First-principles data

an O vacancy with added H near the interface of amorphous Al2O3 on bixbyite In2O3(001) (5.2 Å into the amorphous Al2O3 from interface 1) was studied in r2SCAN (remark: one site in one model; a nearby site is lower; a lower state of another sort isn't counted; a lower structure may be missing; the passivant doesn't stay bonded at the defect; includes a wider rearrangement of the stack; not checked against measurements), where its binding energy (positive if bound) relative to interstitial H 4.9 Å into the amorphous Al2O3 (Fermi level at the VBM of bixbyite In2O3) equals 3.71 eV and its binding energy (positive if bound) relative to interstitial H 4.9 Å into the amorphous Al2O3 (Fermi level at the CBM of bixbyite In2O3) equals 3.71 eV.